Computed values

## AbbA CbbC-stacked GaSe-type Ga₂SSe bilayer, upper layer S-Ga-Ga-Se and lower layer Se-Ga-Ga-S from the bottom, anion positions in capital letters, lowest atomic plane first
HSE06-D3(BJ) on r²SCAN+rVV10 geometries results
remark: not checked against measurements; sensitive to the layer spacing, which this method didn't relax
total energy relative to AbbA BaaB stacking: -3.84 meV per unit cell

## gaseous ZrEt, name: ethylzirconium
binary-encounter-Bethe (BEB) theory on G0W0 levels//ωB97X-D3(BJ) results
remark: not checked against measurements; a ground state's spin is unsure
total EI cross section (8 eV): 1.48 Å²
total EI cross section (10 eV): 3.06 Å²
total EI cross section (12 eV): 4.49 Å²
total EI cross section (15 eV): 6.41 Å²
total EI cross section (20 eV): 9.19 Å²
total EI cross section (30 eV): 12.2 Å²

## ZnInGaO₄ (space group R3m, No. 160), Mg dopant on a Ga site (Mg_Ga), ordered host, 1×10²⁰ defects per cm³ in charge state -1, excluding free-carrier scattering
r²SCAN + T-matrix and Boltzmann transport results
remark: this method missed its lab check on dopants that give free carriers; the defect's scattering is probably a little low; the real, disordered material conducts heat much less well
defect contribution to the mean phonon scattering rate at 1.5 THz: 0.49 ns⁻¹

## α-AlF₃(011̄2) carrying one AlF₃ adspecies, reaction Al* + CH3CN(g) → Al(CH3CN)* at the added Al atom (originally bonded to 5 F), in-plane supercell area: 1.92 nm2
rev-vdW-DF2//r²SCAN+rVV10 results
remark: not checked against measurements; a state may be metastable
reaction energy of the ligand's uptake: -0.84 eV

## α-quartz SiO₂ (space group P3₂21, No. 154), Ir dopant on a Si site (Ir_Si), charge -2, spin 1/2, about C1 symmetry, nucleus: O with 2 Si at 1.59 to 1.64 Å, 4.35 Å from the atom with the most spin
HSE06 results
¹⁷O A-tensor eigenvalue of smallest magnitude: -1.73 MHz
oxygen-17 hyperfine interaction tensor eigenvalue with the middle absolute value: -1.89 MHz
¹⁷O A-tensor eigenvalue of largest magnitude: -3.20 MHz
core-polarization contribution to the ¹⁷O isotropic hyperfine coupling constant: 0.22 MHz

## HCl-adsorbed Cu₂O(111) (surface density 7.3 HCl nm⁻², no preadsorbed species), reaction HCl(g) → HCl(surface, split or whole), in-plane supercell area: 1.24 nm2
HSE06//r²SCAN+rVV10 results
remark: not checked against measurements; a rebuilt layer, which a real surface needn't reach
mean differential reaction energy over the range from zero to this coverage: -1.44 eV
average reaction energy from 4.8 per nm² to this coverage: -1.09 eV

## Al7BN8 (space group Cm), Ce on Al's site, an ordered alloy, on the 4b site with 4 N neighbours at a mean 1.90 Å
r²SCAN with HSE06 band edges results
remark: less sure for a partly filled d or f shell; the carriers may be the host's own; a charge may not be stable; the host's gap may be too narrow; not checked against measurements
ε(-1/-2) − E_v: 4.77 eV
E_c − ε(-1/-2): 0.31 eV

## gas-phase protolysis Ti(N(CH3)2)3Cp + HCOOH → Ti(N(CH3)2)2(HCOO)Cp + HN(CH3)2
ωB97X-D3(BJ) results
entropy of the singlet transition state for step 2 of 2 relative to the separated reactants at 298 K and 1 bar: -209.3 J/(mol K)
ΔZPVE (TS minus isolated reactants, singlet PES, step 2 of 2): 13.8 kJ/mol

## a-In–Ga–Zn–O with cation ratio In:Ga:Zn = 1:4:1, O atom (bonded to 1 In, 2 Ga and 1 Zn; 3.55 Å from the defect) at interstitial H (charge -1; as H on metal; nearest metals Zn at 1.7 Å, Zn at 1.7 Å, Ga at 2.6 Å, Ga at 3.1 Å and In at 3.3 Å)
r²SCAN results
remark: such values missed their lab check; a learned potential made the glass; usually not the lowest form at this charge
¹⁷O quadrupolar coupling constant C_Q: -3.23 MHz
quadrupolar asymmetry parameter η_Q: 0.53

## previously adsorbate-free (110) face of rutile-structure GeO₂ in which 2 fluorine atoms take the place of each of 2.8 oxygen atoms per nm², in-plane supercell area: 1.07 nm2
r²SCAN+rVV10 results
remark: sensitive to the slab's thickness
change in vacuum level on surface modification, aligned to the potential in the slab interior: 0.71 eV

## a-In–Ga–Zn–O with cation ratio In:Ga:Zn = 2:3:1, O atom (bonded to 2 In, 1 Ga and 1 Zn at 2.02 to 2.21 Å), melt-quench model no. 3, without defects
HSE06 on r²SCAN geometries results
remark: such values missed their lab check; a learned potential made the glass
¹⁷O quadrupolar coupling constant C_Q: -2.19 MHz

## β-Ga₂O₃, Se dopant on an O site (Se_O), charge +3, spin 1/2, on the O site with 3 Ga at a mean 1.91 Å, about C1 symmetry, nucleus: O with 1 Se at 1.78 Å and 2 Ga at 1.96 to 2.21 Å, 1.78 Å from the atom with the most spin
PBEsol on HSE06 geometries results
remark: this charge is never the stable one
a_iso(¹⁷O): -6.46 MHz
A_dip(¹⁷O) (A∥ = A_iso + 2A_dip): -15.2 MHz
quadrupolar coupling constant χ of oxygen-17: -8.79 MHz
∫(ρ↑ − ρ↓) dV over the atom's Voronoi cell: 0.086 electrons

## wurtzite GaN (space group P6₃mc, No. 186), complex of a Mn dopant on a Ga site and a Cd dopant on a Ga site (Mn_Ga–Cd_Ga), net charge +1, S = 1 spin state, roughly Cs-symmetric
DD-PBE0 on HSE06 geometries results
total spin-up minus spin-down population of the Cd atoms: 0.01 electrons
total spin-up minus spin-down population of the Ga atoms: 0.10 electrons
total spin-up minus spin-down population of the Mn atoms: 2.06 electrons
total spin-up minus spin-down population of the N atoms: -0.17 electrons

## near-interface carbon interstitial in SiO₂/4H-SiC(112̄0), 0.7 Å into amorphous SiO₂ from interface 2, bonded to 1 C + 1 O at charge +2 and to 1 O + 2 Si at charge -2
HISS results
remark: one site in one model; shallow levels aren't counted; includes a wider rearrangement of the stack
stable charge state in the p-type limit (E_F at the top of the 4H-SiC valence band): 2 e
stable charge state for E_F at the 4H-SiC conduction band minimum: -1 e

## gas-phase abstraction Cu(Me-amd) + NH₂ → Cu(CH₃NC(CH₂)NCH₃) + NH₃, Me-amd: N,N'-dimethylacetamidinate
transition-state theory with Eckart tunneling on PBE0-D3(BJ)//ωB97X-D3(BJ) results
remark: not checked against measurements; overstated, as the saddle lies below the reactants; the pair may be trapped as a complex
log10 of the high-pressure-limit rate constant (cm³ molecule⁻¹ s⁻¹) at 100 °C: -12.1
log10 of the high-pressure-limit rate constant (cm³ molecule⁻¹ s⁻¹) at 200 °C: -12.7
log10 of the high-pressure-limit rate constant (cm³ molecule⁻¹ s⁻¹) at 300 °C: -13.0
log10 of the high-pressure-limit rate constant (cm³ molecule⁻¹ s⁻¹) at 400 °C: -13.2

## a-In–Ga–Zn–O with cation ratio In:Ga:Zn = 3:2:1, O atom (neighbours Ga at 1.84 Å (which has 5 O), Ga at 1.87 Å (5 O), Zn at 1.94 Å (5 O); 2.4 Å from the defect) at interstitial H (charge -1; as H on metal; nearest metals In at 1.8 Å, Ga at 2.5 Å, Zn at 2.7 Å, In at 3.0 Å and Ga at 3.1 Å)
r²SCAN results
remark: such values missed their lab check; a learned potential made the glass; usually not the lowest form at this charge
¹⁷O quadrupolar coupling constant C_Q: 5.27 MHz
quadrupolar asymmetry parameter η_Q: 0.43

## a-In–Ga–Zn–O with cation ratio In:Ga:Zn = 5:1:3, Zn atom (bonded to 4 O at 1.90 to 2.01 Å), melt-quench model no. 5, without defects
HSE06 on r²SCAN geometries results
remark: such values missed their lab check; a learned potential made the glass
⁶⁷Zn quadrupolar coupling constant C_Q: -17.2 MHz

## initially bare anatase TiO2(001), after adsorbing 5.5 HBr per nm², removal of one surface atom as H2O(g), 1.28 nm² cell
RPBE//r²SCAN+rVV10 results
remark: not checked against measurements; a rebuilt layer, which a real surface needn't reach; an upper bound; the starting surface has a lower form
ΔE_removal at the most favorable site found, with any ligands drawn from the surface: 0.14 eV

## a-In–Ga–Zn–O with cation ratio In:Ga:Zn = 1:3:2, Zn atom (bonded to 5 O; to 4 O without the defect; 3.70 Å from the defect) at an O vacancy holding one H (charge +1; as H on metal; the missing O was bonded to 2 Ga and 1 Zn; nearest metals Ga at 1.8 Å, Zn at 2.0 Å, Ga at 2.8 Å, Zn at 3.3 Å and Ga at 3.5 Å)
HSE06 on r²SCAN geometries results
remark: such values missed their lab check; a learned potential made the glass; includes a lasting rearrangement of the glass
⁶⁷Zn quadrupolar coupling constant C_Q: -20.1 MHz

## zinc-blende GaAs (space group F4̄3m, No. 216), complex of a Mg dopant on a Ga site and an As-on-Ga antisite (Mg_Ga–As_Ga), charge +1, atom: As with 4 As at 2.44 to 2.49 Å, part of the defect
r²SCAN results
ground-state Bader charge of As: 0.07 e
change in As Bader charge relative to the perfect crystal: 0.74 e

## hydroxylated α-phase Al₂O₃(0001) at 15.3 bridging OH per nm², reaction O-AlMe(OiPr)* + N2O → O-Al(OMe)(OiPr)* + N2 (oxidant's insertion; following O-H* + AlMe2(OiPr) → O-AlMe(OiPr)* + CH4; the grafted Al is bonded to one O and one OH of the surface), computational cell spanning 1.37 nm^2
HSE06-D3(BJ)//r²SCAN+rVV10 results
remark: not checked against measurements
activation energy from the adsorbed state: 1.85 eV
ΔE‡ relative to separated reactants: 1.47 eV
reverse activation barrier E_a,r with respect to the adsorbed products: 4.98 eV
overall ΔE‡ including the desorption step (greatest rise from any state to any that follows it): 1.85 eV

## amorphous SiO₂ with one OH group per six Si atoms (Si₃₆O₇₅H₆ model), reaction Si-O + CH3OH → Si-OCH3 + H-O of one molecule with one Si-O bond, for one representative 1.61 Å Si–O bond, attacked Si coordinated by 4 O, leaving O by 2 Si, Si–O–Si angle 156°
r²SCAN+rVV10 results
remark: barely checked against measurements; the glass is a bond-switching model; probably about 0.2 eV too low, to judge by coupled cluster on molecules
energy of the activated complex relative to the free gas and the bare glass: 1.48 eV
ΔE‡ relative to the molecule's lowest minimum beside the bond: 2.01 eV

## gaseous BCl3(NH3), name: amminetrichloroboron
binary-encounter-Bethe (BEB) theory on G0W0 levels//ωB97X-D3(BJ) results
remark: not checked against measurements
⟨σ_ion v⟩ for Maxwellian electrons at kT_e = 2 eV: 3.5e-16 m³/s
⟨σ_ion v⟩ for Maxwellian electrons at kT_e = 3 eV: 3.2e-15 m³/s
⟨σ_ion v⟩ for Maxwellian electrons at kT_e = 5 eV: 2.2e-14 m³/s
⟨σ_ion v⟩ for Maxwellian electrons at kT_e = 10 eV: 1.1e-13 m³/s

## wurtzite AlN (space group P6₃mc, No. 186), Na dopant on an Al site (Na_Al), charge +2, spin 1, about C3v symmetry, nucleus: Na with 4 N at 2.21 to 2.28 Å, part of the defect, 2.21 Å from the atom with the most spin
PBEsol on HSE06 geometries results
remark: the ground state is unsure; may be spin-contaminated
e²qQ/h for ²³Na: 0.68 MHz
∫(ρ↑ − ρ↓) dV over the atom's Voronoi cell: 0.060 electrons

## zinc-blende ZnS (space group F4̄3m, No. 216), interstitial H (Hᵢ), total spin moment of 0 μB in the +1 charge state and 1 μB in the 0 charge state
DD-r²SCAN results
remark: a lower electronic state was found; one charge is never the lowest (negative U); one vibration describes it poorly; from an extrapolated curve; such barriers missed their lab check, and real ones can be far lower
classical e⁻ capture barrier (CCD curve crossing, q_initial = +1): 0.07 eV

## HfZrO₄ (space group Pc, No. 7), complex of a Ga dopant on a Hf site and an Al dopant on a Hf site (Ga_Hf–Al_Hf), polar orthorhombic phase, Hf and Zr in alternate (001) planes, charge -1, spin 1/2, about C1 symmetry, nucleus: O with 1 Al at 1.85 Å and 1 Zr at 2.22 Å, with the most spin
r²SCAN on HSE06 geometries results
remark: this charge is never the stable one; in a test radical the isotropic part was over 25% off the all-electron value
a_iso(¹⁷O): -89.2 MHz
A_dip(¹⁷O) (A∥ = A_iso + 2A_dip): -107 MHz

## clean MgO(100), band of the rock of CH3 bonded to Mg and Si (mixed with the rock of CH3 bonded to Si; the lower in wavenumber of 2 such; 2 modes per cell) at the reacting site after the step SiMe3(NMe2) → SiMe3* + NMe2*, slab model with a cell area of 1.4 nm²
rev-vdW-DF2 results
remark: such values missed their lab check in r2SCAN+rVV10; the product may have lower forms
intensity-weighted band center in the harmonic approximation: 682 1/cm

## bare monoclinic HfO2(001), Cl atom (bonded to Ta; Cl-Ta 2.31 Å) of intact adsorbed TaCl5, coverage 0.95 per nm²
HSE06 ΔSCF on r²SCAN+rVV10 geometries results
remark: its lab check passed, but had no case like this; the surface is metastable, as it has a lower form; at best metastable, as a reacted form is lower
Cl 2p3/2 core-level binding energy (CLBE, from the surface's pre-adsorption vacuum level, aligned to one measured peak): 204.58 eV

## lone gold adatom on a hexagonal BN monolayer
r²SCAN+rVV10 results
nearest-neighbor B distance at the saddle point of the minimum-barrier hop: 2.50 Å
elevation above the unadsorbed surface's outermost atom at the activated state of the easiest hop: 2.55 Å
Bader charge at the transition state for the most favourable hop: -0.06 e
size of the adatom's Hirshfeld spin moment at the activated state of the easiest hop: 0.81 Bohr magnetons

## interstitial B in the subsurface region of the N-terminated ε-TaN (101̄1) surface, 1.2 × 10¹⁴ B atoms/cm², most stable position down to a depth of 2.15 Å
rev-vdW-DF2 results
remark: metastable, as a structure with a displaced host atom lies over 1 eV lower
maximum atomic displacement d_max in the host: 1.19 Å
host strain energy E_strain: 3.34 eV

## adsorbed H₂O on Mo(110) with preadsorbed (CH₃)₃CN at 2.9 per nm², periodic surface cell of 1.75 square nanometres
optB88-vdW//rev-vdW-DF2 results
remark: the same calculation in rev-vdW-DF2 missed its lab check on clean surfaces
adsorption energy E_ads (negative = bound): -0.53 eV

## gaseous AlEtCl, name: chloro(ethyl)aluminium
G0W0@ωB97X-D3(BJ)//ωB97X-D3(BJ) results
remark: not checked against measurements
E_B of occupied level 1 (numbered from the HOMO, degenerate levels grouped): 8.0 eV
E_B of occupied level 2 (numbered from the HOMO, degenerate levels grouped): 10.5 eV
E_B of occupied level 3 (numbered from the HOMO, degenerate levels grouped): 11.2 eV
E_B of occupied level 4 (numbered from the HOMO, degenerate levels grouped): 11.8 eV
E_B of occupied level 5 (numbered from the HOMO, degenerate levels grouped): 12.8 eV
E_B of occupied level 6 (numbered from the HOMO, degenerate levels grouped): 13.2 eV